Computed values

formula	symmetry	case	method	largest lasting moment of a d shell in the paramagnet [μB]	largest instantaneous moment of a d shell [μB]
LaRhAl5	P4/mmm	neutral La vacancy, 28-atom cell	PBEsol+DMFT	0.032	1.115